Computed values

Task: estimate the r2SCAN molecular dynamics result for the recoil ejection of H from the surface of initially clean Mo(110) with 4.8 H atoms added per nm² (3.246 eV H recoil perpendicular to and away from the surface, outermost site, 3 H–Mo surface bonds, cell area 0.84 nm², 0 K, one run).
Answer: normal translational energy E$_n$ of H at time 2.22 fs 2.74 eV, normal translational energy E$_n$ of H at time 4.79 fs 1.73 eV, normal translational energy E$_n$ of H at time 7.56 fs 0.93 eV, normal translational energy E$_n$ of H at time 12.47 fs 0.39 eV and normal translational energy E$_n$ of H at time 19.79 fs 0.19 eV